r²SCAN run on baghdadite (Ca3ZrSi2O9), small electron polaron finished: trapping energy = 1.03 eV, level below conduction band = 2.24 eV, distortion energy = 1.21 eV
r²SCAN run on Ti2Rh2SbAs (Pm), small electron polaron (remark: no self-trapped carrier was found) finished: trapping energy = 0.00 eV